{"formula": "Pb2Zn2SeTe3", "sg": "No. 115", "xc": "PBEsol+D3(BJ)", "calculated band gap [eV]": 0.00}
{"formula": "SrCaIr2Al6", "sg": "No. 38", "xc": "PBEsol", "formation energy [eV per atom]": -0.48}